Simulation summary

| Crystal | Symmetry | System | Theory | Result |
|---|---|---|---|---|
| Ti8Mo2Ir | C2/m | Ir-193 Mossbauer data | DFT (r2SCAN) | isomer shift against Ir metal (Ir) 1.95 mm/s |
| CaAgW2O8 | P-1 | - | DFT (r2SCAN) | bulk modulus 81 GPa |